## decomposition of surface-bound HCOO to surface-bound CO$_{2}$ and hydrogen adatom on Ru(10$\bar{1}$5)
harmonic transition-state theory on optB88-vdW//rev-vdW-DF2 results
remark: the same calculation in rev-vdW-DF2 missed its lab check on barriers
log10 of the rate constant of the forward reaction in s⁻¹ at 200 °C: 1.2
log10 of the rate constant of the forward reaction in s⁻¹ at 300 °C: 3.2
log10 of the rate constant of the forward reaction in s⁻¹ at 400 °C: 4.6
base-10 logarithm of the per-site reverse rate constant in s⁻¹ at 300 °C and unit coverages: 4.1

## surface reaction CHCHCHC(ads) + O(ads) → CCHCHC(ads) + OH(ads) on Rh(111)
harmonic transition-state theory on optB88-vdW//rev-vdW-DF2 results
remark: the same calculation in rev-vdW-DF2 missed its lab check on barriers
log10 of the site-normalized forward rate constant in s⁻¹ at unit coverages, 200 °C: -0.3
log10 of the site-normalized forward rate constant in s⁻¹ at unit coverages, 300 °C: 2.1
log10 of the site-normalized forward rate constant in s⁻¹ at unit coverages, 400 °C: 3.8
base-10 logarithm of the per-site reverse rate constant in s⁻¹ at 300 °C and unit coverages: 2.1

## decomposition of surface-bound SiH$_{2}$Br to surface-bound SiHBr and hydrogen adatom on Mo(321)
harmonic transition-state theory on RPBE//rev-vdW-DF2 results
remark: the saddle has no imaginary mode on a rigid slab
log10 of the rate constant of the forward reaction in s⁻¹ at 200 °C: 12.4
log10 of the rate constant of the forward reaction in s⁻¹ at 300 °C: 12.4
log10 of the rate constant of the forward reaction in s⁻¹ at 400 °C: 12.4
base-10 logarithm of the per-site reverse rate constant in s⁻¹ at 300 °C and unit coverages: 5.3